{"compound": "CBrN", "space_group": "No. 160", "method": "rVV10", "average volume per atom [Å³ per atom]": 21}
{"compound": "Ta5Nb3", "space_group": "No. 123", "system": "(001) in-plane biaxial strain of -0.75%", "method": "WC", "DOS within ~0.2 eV of EF [states/eV per atom]": 1.458}
{"compound": "CdHgZn2S4", "space_group": "No. 121", "system": "under uniaxial strain of +2% in the [001] direction, other dimensions fixed", "method": "DFT (PBEsol)", "total energy per atom referenced to zero strain [meV atom⁻¹]": 2.299, "uniaxial stress (+ tensile, − compressive) [GPa]": 1.820}
{"compound": "Pb4SSe2Te", "space_group": "Imma", "system": "Imma order with 46% unlike pairs", "method": "hybrid DFT (HSE06)", "average volume per atom [Å³ per atom]": 30}